Calculated properties

gaseous Mg(iBu)2 was studied in PBE0-D3(BJ), where its Mg-C bond length (central atom to ligand) equals 2.110 Å, its IAO charge on the central Mg equals 1.33 e and its Bader partial charge on the Mg centre equals 1.53 e.

Within PBE0-D3(BJ), gaseous Mg(iPr)2 is found to have a Mg-C bond length (central atom to ligand) of 2.119 Å, an IAO charge on the central Mg of 1.33 e and a Bader partial charge on the Mg centre of 1.51 e.

Within DFT-r2SCAN, interstitial C paired with Mg substituting for Cu in Cu (copper) in Fm-3m, No. 225 (108-atom host supercell) is found to have a pair separation r(Mg–C) for the most stable structure identified of 3.03 Å.

gaseous MgCp(SiMe3) was studied in PBE0-D3(BJ), where its Mg-C bond length (central atom to ligand) equals 2.331 Å, its Mg-Si bond length (central atom to ligand) equals 2.581 Å, its IAO charge on the central Mg equals 1.35 e and its Bader partial charge on the Mg centre equals 1.50 e.

Within ωB97X-D3(BJ), gaseous MgEt2 (name: diethylmagnesium) is found to have a Mg–C distance (center to ligand) of 2.096 Å and a C–Mg–C valence angle of 179 deg.

Within ωB97X-D3(BJ), gaseous MgMe (name: methylmagnesium) is found to have a R_Mg–C of 2.107 Å.

gaseous Mg(iPr)Cl⁺ (doublet, cation of: chloro(isopropyl)magnesium) was studied in ωB97X-D3(BJ), where its Mg–C distance (center to ligand) equals 2.213 Å, its R_Mg–Cl equals 2.126 Å and its ∠C–Mg–Cl equals 169 deg.